Computed values

According to GGA-PBEsol, the Ti$_4$TaAl$_5$ (110) surface in P2/m, no. 10 (d$_{slab}$ = 5.2 Å) has a surface energy of 2.27 J/m². According to r²SCAN+SOC, neutral Mg on the Au site (9-fold site) in SrMg$_6$Au$_4$ in P$\bar{6}$m2, no. 187 (33-atom supercell) has a D(E) averaged from about 0.4 eV below to about 0.4 eV above E$_F$ of 0.419 states/eV per atom. According to r²SCAN, the (101) surface of Ti4FeRh in P4/mmm (8.6 Å film) has a surface energy of 2.45 J/m². According to optB88-vdW, the (11-20) surface of CsLiTlBi in R3m (7.3 Å film) has an ionisation energy of 3.27 eV. According to r²SCAN, a neutral O vacancy (5-fold site) in Na4UO5 in I4/m (40-atom cell) has a net μ$_{spin}$ per cell of 1.999 μB and a largest single-site spin moment (m$_{max}$) of 1.100 μB. According to GGA-PBEsol, the strontium titanate (010) surface in P2$_1$/m, no. 11 (d$_{slab}$ = 3.8 Å) has a surface energy of 0.72 J/m². According to HSE, the Cs$_2$LuAgF$_6$ (110) surface in Fm$\bar{3}$m, no. 225 (d$_{slab}$ = 12.9 Å) has an ionisation energy of 7.11 eV. According to vdW-DF-C09, P at the O position in pyrite-type iridium oxide (1 out of 16) (remark: doubtful: it includes the strain energy of another functional's geometry) has a substitution energy of 2.45 eV. According to BEEF-vdW, Au at the Pt position in platinum pernitride in Pa$\bar{3}$, no. 205 (1 out of 8) has a substitution energy of 2.59 eV. According to PET-OMat-S (machine-learned potential), Mg at the In position (site 1 of 3) in In$_3$Ga$_3$B$_2$As$_8$ in Pm, no. 6 (1 out of 6) has a substitution energy of -0.41 eV. According to GGA-PBEsol, Hf3ZrN4 in P63/mmc has a D(E) averaged from about 0.4 eV below to about 0.4 eV above E$_F$ of 0.255 states/eV per atom. According to GGA-PBEsol, Sc at a substitutional site in bcc iron in Im$\bar{3}$m, no. 229 (1 out of 32) has a D(E) averaged from about 0.4 eV below to about 0.4 eV above E$_F$ of 0.949 states/eV per atom, a DOS spin polarization near E$_F$ of 29.35 %, a net μ$_{spin}$ per cell of 65.95 μB and a largest single-site spin moment (m$_{max}$) of 2.235 μB. At the r²SCAN+SOC level, the Li$_2$AuSn$_2$ (001) surface in I4$_1$/amd, no. 141 (d$_{slab}$ = 4.9 Å) (remark: doubtful) shows a D(E) averaged from about 0.2 eV below to about 0.2 eV above E$_F$ of 0.559 states/eV per atom. According to GGA-PBEsol, SrCa$_5$HfO$_8$ in Immm, no. 71 has a volume per atom of 14.7 Å³ per atom. According to r²SCAN, a neutral missing Sb atom (site 2 of 3) in InAl$_3$PSb$_3$ in Pmm2, no. 25 (32-atom supercell) has a net μ$_{spin}$ per cell of 1 μB and a largest single-site spin moment (m$_{max}$) of 0.055 μB. At the PET-OMat-S+D3(BJ) (machine-learned potential) level, InGaAlP$_3$ in Cc, no. 9 (remark: without LO-TO splitting) shows a highest-frequency Γ mode without LO–TO splitting of 441 cm-1. According to GGA-PBEsol, a neutral missing O atom (site 3 of 3) in Sc$_5$CO$_5$ in C2/m, no. 12 (33-atom supercell) has a D(E) averaged from about 0.4 eV below to about 0.4 eV above E$_F$ of 0.204 states/eV per atom. At the r²SCAN level, rock salt ytterbium phosphide (remark: doubtful) shows a D(E) averaged from about 0.4 eV below to about 0.4 eV above E$_F$ of 4.861 states/eV per atom. At the GGA-PBEsol level, MoAl$_4$ in P1, no. 1 (remark: doubtful: it relaxed to a cell whose proportions differ from the given one's by over 8%) shows a D(E) averaged from about 0.4 eV below to about 0.4 eV above E$_F$ of 0.372 states/eV per atom. At the HSE level, a neutral Pd interstitial in Zr$_3$Pd$_3$Zn$_2$Al in Amm2, no. 38 (27-atom supercell) shows a D(E) averaged from about 0.4 eV below to about 0.4 eV above E$_F$ of 0.457 states/eV per atom. According to r²SCAN, the RuRh$_2$NiAl$_4$ (110) surface in P4mm, no. 99 (d$_{slab}$ = 6.3 Å) has a D(E) averaged from about 0.2 eV below to about 0.2 eV above E$_F$ of 0.409 states/eV per atom. According to r²SCAN+SOC, Sc$_2$Pt$_5$Zn in Pbam, no. 55 has a computed energy gap of 0.00 eV. According to HSE06+D3, a nanosheet of Sb$_2$AsS$_2$ in C2/m, no. 12 (1-layer slab) has a computed energy gap of 1.57 eV. According to r²SCAN, the AgInTiS$_3$ (010) surface in Cmcm, no. 63 (d$_{slab}$ = 7.6 Å) has a surface energy of 0.47 J/m². At the GGA-PBEsol level, a nanosheet of Sc$_2$Sb$_2$Se$_3$Te$_3$ (remark: doubtful) shows a CBM depth below vacuum of 4.11 eV. At the GGA-PBEsol level, Mn$_8$N in Fm$\bar{3}$m, no. 225 (remark: doubtful) shows a volume per atom of 10.1 Å³ per atom. At the vdW-DF2 level, Si at the Sb position (site 2 of 3) in In$_5$As$_2$Sb$_3$ in Cm, no. 8 (1 out of 9) (remark: doubtful: it includes the strain energy of another functional's geometry) shows a substitution energy of 1.11 eV. At the r²SCAN level, the Y$_4$Au$_5$In (110) surface in P4/mmm, no. 123 (d$_{slab}$ = 5.0 Å) shows a surface energy of 0.92 J/m². At the HSE level, the (100) surface of NiSeO3 in Pnma (11.7 Å film) (remark: not the ground state) shows a largest single-site spin moment (m$_{max}$) of 1.775 μB. At the r²SCAN level, Sb at the Sn position in MgCo$_2$Sn in P4/mmm, no. 123 (1 out of 8) shows a D(E) averaged from about 0.4 eV below to about 0.4 eV above E$_F$ of 0.563 states/eV per atom. According to LDA, the Ni$_3$Cu (110) surface in P4/mmm, no. 123 (d$_{slab}$ = 8.7 Å) has a D(E) averaged from about 0.2 eV below to about 0.2 eV above E$_F$ of 1.649 states/eV per atom, a DOS spin polarization near E$_F$ of -71.67 % and a largest single-site spin moment (m$_{max}$) of 0.685 μB. At the GGA-PBEsol level, ZnAlPS in Cm, no. 8 shows a bulk modulus of 81 GPa.